Calculated properties

With r²SCAN, we obtain for hexagonal ZnMgO₂ (#187) a mean atomic volume of 11 Å³/atom.

Calculations on tetragonal NiCo₂FeSi₈ (#123) (4 GPa) with r²SCAN yield a mean atomic volume of 12 Å³/atom.